Simulation summary

| formula | case | functional | result |
|---|---|---|---|
| gaseous C2F5I⁺ | doublet, cation of: pentafluoroiodoethane | ωB97X-D3(BJ) | minimum Hirshfeld charge on a single F atom -0.04 e; most positive stockholder (Hirshfeld) charge of any F atom 0.01 e; minimum Hirshfeld charge on a single C atom 0.17 e; most positive stockholder (Hirshfeld) charge of any C atom 0.21 e; charge on the I atom from Hirshfeld population analysis (HPA) 0.67 e; lowest Hirshfeld atomic spin density among the F atoms 0.00 |
| gaseous C3F3 | name: trifluoropropargyl radical | ωB97X-D3(BJ) | minimum Hirshfeld charge on a single F atom -0.04 e; most positive stockholder (Hirshfeld) charge of any F atom -0.01 e; minimum Hirshfeld charge on a single C atom -0.14 e; most positive stockholder (Hirshfeld) charge of any C atom 0.17 e; lowest Hirshfeld atomic spin density among the F atoms 0.06; max. Hirshfeld spin on any one F atom 0.10 |